DFT (r2SCAN) predicts that ScBeB2 [P-3m1] (spin-orbit: if heavy) has a logarithmically averaged phonon energy ħω_log of 43.8 meV, a defect-free London length λL calculated with r2SCAN, including the spin-orbit correction if any of 46 nm, a coherence length ξ of the defect-free superconductor from r2SCAN, with any correction for spin-orbit interaction of 133 nm, a spread of the SC gap Δ(k) over the FS (r2SCAN, incl. any SOC correction) of 54 % and an electron–phonon coupling constant times mean square phonon energy (r2SCAN, including any spin–orbit correction) of 1482 meV².
DFT (r2SCAN) gives Ti₄ZnB₄ [Immm] a logarithmically averaged phonon energy ħω_log of 38.3 meV and a r2SCAN product λ⟨ω²⟩ of EPC constant and mean square phonon frequency of 497 meV².